First-principles data

formula & symmetry & case & functional & remark & result & expt. \\
\hline
trigonal Rh2AlSi2 & P-3m1, #164 & - & OFR2 & - & electronic density of states near the Fermi level (within about 0.2 eV) 0.236 states/eV per atom & - \\
orthorhombic Ca2IrO3 & Immm, #71 & - & GGA-PBEsol & - & electronic density of states near the Fermi level (within about 0.2 eV) 0.350 states/eV per atom & - \\
PtNi2Ga & I-4m2 & - & LDA & - & electronic density of states near the Fermi level (within about 0.2 eV) 1.186 states/eV per atom; Fermi-surface average of v_F 2.296 10⁵ m/s; largest atomic spin magnetic moment 0.000 μB & - \\
hexagonal TaV2C & P63/mmc, #194 & - & GGA-PBEsol & - & electronic density of states near the Fermi level (within about 0.2 eV) 1.006 states/eV per atom & - \\
TiN & R3m & - & r²SCAN & - & electronic density of states near the Fermi level (within about 0.2 eV) 0.186 states/eV per atom; Fermi-surface average of v_F 2.740 10⁵ m/s; orientationally averaged unscreened plasma frequency 1.760 eV; in-plane Drude plasma frequency 1.856 eV; free-carrier plasma energy in the c direction 1.549 eV; product of resistivity and electron mean free path, averaged over directions 42.83 10⁻¹⁶ Ω m² & TiN (Fm-3m): plasma energy 7 eV \\
orthorhombic TaW3Ru2 & Cmmm, #65 & at the lattice parameters of TaW3Ag2 & GGA-PBEsol & - & electronic density of states near the Fermi level (within about 0.2 eV) 1.294 states/eV per atom; orientationally averaged unscreened plasma frequency 5.385 eV; product of resistivity and electron mean free path, averaged over directions 7.346 10⁻¹⁶ Ω m² & - \\
hexagonal Ti2Sn & P63/mmc, #194 & - & vdW-DF3-opt2 & doubtful: the average over energy may be far from the value at the Fermi level itself, and can even change the other way & electronic density of states near the Fermi level (within about 0.2 eV) 0.621 states/eV per atom & - \\
TiNb2Rh3 & P4/mmm & - & r²SCAN & - & electronic density of states near the Fermi level (within about 0.2 eV) 0.697 states/eV per atom & - \\
trigonal SnSiC & P-3m1, #164 & [1-100] axis strained uniaxially by -1.5% & SOGGA & - & electronic density of states near the Fermi level (within about 0.2 eV) 0.139 states/eV per atom; strain energy 2.090 meV/atom; σ (uniaxial, tension positive) -2.521 GPa & - \\
hexagonal CaZnGe & P63/mmc, #194 & at the lattice parameters of CaZnSi & r²SCAN & - & electronic density of states near the Fermi level (within about 0.2 eV) 0.205 states/eV per atom; orientationally averaged unscreened plasma frequency 1.535 eV; in-plane Drude plasma frequency 1.676 eV; free-carrier plasma energy in the c direction 1.204 eV; product of resistivity and electron mean free path, averaged over directions 88.80 10⁻¹⁶ Ω m²; ρλ perpendicular to the c-axis 88.95 10⁻¹⁶ Ω m² & - \\
cubic RhNiAl2 & Fm-3m, #225 & - & GGA-PBEsol & - & electronic density of states near the Fermi level (within about 0.2 eV) 0.610 states/eV per atom; Fermi-surface average of v_F 4.906 10⁵ m/s & - \\
rhombohedral Ta2TiWC3 & R3m, #160 & - & HSE06 & - & electronic density of states near the Fermi level (within about 0.2 eV) 0.343 states/eV per atom & - \\